- β-silicon nitride, P substituting for Si neighboring O in an interstitial position, charge 0, spin 1/2, about Cs symmetry, nucleus: N with 3 Si at 1.73 Å, 2.8 Å from the atom with the most spin, mean of 2 alike: DD-PBE0 on HSE06 geometries ¹⁴N isotropic hyperfine coupling constant 1.44 MHz, dipolar hyperfine coupling T of ¹⁴N (A∥ = A_iso + 2T) 1.12 MHz, ¹⁴N quadrupole coupling constant e²qQ/h -2.33 MHz, spin-up minus spin-down electron count in the atom's Voronoi cell 0.016 electrons